Nb3Te2 in I4/mmm, no. 139 (+2% biaxial (001) strain at constant perpendicular cell length) was studied in r2SCAN+rVV10, where its density of states within about 0.2 eV of the Fermi level equals 0.503 states/eV per atom.

Ga3BP4 in P-4m2, no. 115 (+2.25% equibiaxial strain in (001)) was studied in GFN1-xTB (tight binding), where its lowest optical phonon at the zone centre (negative if imaginary) equals 74.06 cm⁻¹.